{"compound": "indium titanium carbide InTi2C", "space_group": "R3m, no. 160", "system": "cell parameters taken from MgTi2C", "method": "hybrid DFT (HSE06)", "lowest optical phonon at the zone centre (negative if imaginary) [cm⁻¹]": 81.46}
{"compound": "Hg3BiClI2", "space_group": "Pm, no. 6", "method": "DFT (r2SCAN)", "lowest optical phonon at the zone centre (negative if imaginary) [cm⁻¹]": -30.26}
{"compound": "O1-NiO2", "space_group": "P-3m1, no. 164", "system": "+4.5% [11-20]/[0001] shear strain", "method": "HSE06+D3", "lowest optical phonon at the zone centre (negative if imaginary) [cm⁻¹]": 574.0}
{"compound": "La-Ni-Al compound La3NiAl5", "space_group": "P-62m, no. 189", "method": "SevenNet-0 (machine-learned potential)", "lowest optical phonon at the zone centre (negative if imaginary) [cm⁻¹]": 72.02}
{"compound": "Ca-Cu-Tl compound CaCu4Tl", "space_group": "F-43m, no. 216", "method": "vdW-DF-C09", "lowest optical phonon at the zone centre (negative if imaginary) [cm⁻¹]": 96.03}
{"compound": "zirconium platinum sulfide ZrPt3S8", "space_group": "P-3m1, no. 164", "system": "cell parameters taken from Hf3ZrS8", "method": "BEEF-vdW", "lowest optical phonon at the zone centre (negative if imaginary) [cm⁻¹]": -103.2}
{"compound": "NiAs-type IrSn", "system": "(11-20) plane strained biaxially by +1.5%, remaining dimensions unchanged", "method": "MACE-MPA-0 (machine-learned potential)", "lowest optical phonon at the zone centre (negative if imaginary) [cm⁻¹]": 85.15}
{"compound": "V-Rh-Pt compound V3Rh2Pt", "space_group": "P4/mmm, no. 123", "method": "DFT (PBEsol)", "lowest optical phonon at the zone centre (negative if imaginary) [cm⁻¹]": 83.17}
{"compound": "strontium mercury indium germanide SrHgIn2Ge", "space_group": "I4mm, no. 107", "method": "DFT (PBEsol)", "lowest optical phonon at the zone centre (negative if imaginary) [cm⁻¹]": 17.53}
{"compound": "zirconium nickel oxide Zr3NiO", "space_group": "Cmcm, no. 63", "system": "biaxially strained by -1% in the (001) plane", "method": "MACE-MPA-0 (machine-learned potential)", "lowest optical phonon at the zone centre (negative if imaginary) [cm⁻¹]": 66.58}
{"compound": "Ni-Cu-In compound NiCu3In2", "space_group": "P-3m1, no. 164", "system": "(10-10) plane strained biaxially by +2.4%, remaining dimensions unchanged", "method": "MACE-MPA-0 (machine-learned potential)", "lowest optical phonon at the zone centre (negative if imaginary) [cm⁻¹]": 54.83}
{"compound": "Ru-Rh-Pt compound RuRh2Pt", "space_group": "I-4m2, no. 119", "system": "+1% uniaxial strain parallel to [001]", "method": "DFT (PBEsol)", "lowest optical phonon at the zone centre (negative if imaginary) [cm⁻¹]": 161.0}
{"compound": "Nb-Co-Cu compound NbCo2Cu", "space_group": "Fm-3m, no. 225", "system": "(001) plane strained biaxially by +1.5%, remaining dimensions unchanged", "method": "hybrid DFT (HSE06)", "lowest optical phonon at the zone centre (negative if imaginary) [cm⁻¹]": 196.3}
{"compound": "strontium indium tin germanide Sr3In2SnGe", "space_group": "Imm2, no. 44", "system": "cell parameters taken from Sr3Al2SnGe", "method": "DFT (PBEsol)", "lowest optical phonon at the zone centre (negative if imaginary) [cm⁻¹]": 39.93}
{"compound": "ZrMoSe3Te", "space_group": "P3m1, no. 156", "system": "under 4 GPa pressure", "method": "rVV10", "lowest optical phonon at the zone centre (negative if imaginary) [cm⁻¹]": 27.33}
{"compound": "rubidium potassium hydride Rb4KH5", "space_group": "R-3m, no. 166", "method": "r2SCAN+D3(BJ)-ATM", "lowest optical phonon at the zone centre (negative if imaginary) [cm⁻¹]": 35.32, "mean electronic relative permittivity": 2.652, "long-wavelength refractive index (mean over directions)": 1.628, "birefringence (extraordinary less ordinary index)": 0.001}
{"compound": "In-Ga-Bi compound In3GaBi4", "space_group": "P-4m2, no. 115", "method": "DFT (r2SCAN)", "lowest optical phonon at the zone centre (negative if imaginary) [cm⁻¹]": 23.44}
{"compound": "Y-Zr-Zn compound Y2ZrZn", "space_group": "P4mm, no. 99", "method": "DFT (PBEsol)", "lowest optical phonon at the zone centre (negative if imaginary) [cm⁻¹]": 92.80}
{"compound": "NiAs-type NbS", "system": "-2% uniaxial strain parallel to [1-100]", "method": "DFT (PBEsol)", "lowest optical phonon at the zone centre (negative if imaginary) [cm⁻¹]": 148.4}
{"compound": "CrPb2", "space_group": "P6422", "method": "PET-OMat-S (machine-learned potential)", "lowest optical phonon at the zone centre (negative if imaginary) [cm⁻¹]": -32.33}
{"compound": "In6As5Sb", "space_group": "P-4m2, no. 115", "method": "GFN1-xTB (tight binding)", "lowest optical phonon at the zone centre (negative if imaginary) [cm⁻¹]": -27.45}
{"compound": "Zr-Al compound Zr2Al", "space_group": "I4/mcm, no. 140", "method": "MACE-MPA-0 (machine-learned potential)", "lowest optical phonon at the zone centre (negative if imaginary) [cm⁻¹]": 48.20}
{"compound": "Zr2MoCN", "space_group": "C2, no. 5", "method": "DFT (PBEsol)", "lowest optical phonon at the zone centre (negative if imaginary) [cm⁻¹]": 131.9, "electron-phonon coupling constant λ": 0.387, "electrons' mean free path at 300 K [nm]": 3.973}
{"compound": "Sr-Hg-Sn compound SrHgSn", "space_group": "P63mc, no. 186", "method": "DFT (r2SCAN)", "lowest optical phonon at the zone centre (negative if imaginary) [cm⁻¹]": 45.57}
{"compound": "Mg3CdCu2", "space_group": "P4/mmm", "method": "PET-OMAD-S (machine-learned potential)", "lowest optical phonon at the zone centre (negative if imaginary) [cm⁻¹]": 77.94}
{"compound": "K3RbBr4", "space_group": "Cmmm", "method": "PET-MAD-S 1.6+D3(BJ) (machine-learned potential)", "lowest optical phonon at the zone centre (negative if imaginary) [cm⁻¹]": 37.26}
{"compound": "Ni-Au compound NiAu3", "space_group": "P4/mmm, no. 123", "method": "DFT (r2SCAN)", "lowest optical phonon at the zone centre (negative if imaginary) [cm⁻¹]": 68.86}
{"compound": "Al4N3P", "space_group": "P3m1, no. 156", "system": "cell parameters taken from Ga4N3P", "method": "hybrid DFT (HSE06)", "lowest optical phonon at the zone centre (negative if imaginary) [cm⁻¹]": 114.5}
{"compound": "Sr-Cu-Ga compound SrCuGa", "space_group": "P63/mmc, no. 194", "method": "PET-OMAD-S (machine-learned potential)", "lowest optical phonon at the zone centre (negative if imaginary) [cm⁻¹]": 67.16}
{"compound": "CdO", "space_group": "R3m", "method": "DFT (r2SCAN)", "lowest optical phonon at the zone centre (negative if imaginary) [cm⁻¹]": 45.03}
{"compound": "ZrSeTe", "space_group": "P-3m1, no. 164", "method": "rVV10", "lowest optical phonon at the zone centre (negative if imaginary) [cm⁻¹]": 24.67}
{"compound": "Nb-Pt compound NbPt2", "space_group": "Immm, no. 71", "system": "biaxially strained by +0.8% in the (001) plane", "method": "hybrid DFT (HSE06)", "lowest optical phonon at the zone centre (negative if imaginary) [cm⁻¹]": 104.1}